When MnTl2O4 (space group Fd-3m) is calculated with r²SCAN, the maximum atom-resolved spin moment is 4.450 μ_B.

When TbTe (space group I4/mmm) is calculated with r²SCAN (remark: not the ground state), the maximum atom-resolved spin moment is 5.581 μ_B.

We ran PBE+U on K$_2$Ge$_2$Cr$_2$O$_7$ (space group P1) and found that its maximum atom-resolved spin moment is 3.700 μ_B.

When Bi2FeAlO6 (space group R3) is calculated with LDA+U (remark: not the ground state), the maximum atom-resolved spin moment is 4.147 μ_B.